Simulation summary

| compound | symmetry | case | functional | strain energy [meV per atom] | longitudinal stress in uniaxial tension (+) or compression (−) [GPa] |
|---|---|---|---|---|---|
| InGaAlVAs4 | Pm | +2.4% strain along [100], no Poisson relaxation | SevenNet-0 (machine-learned potential) | 3.540 | 1.866 |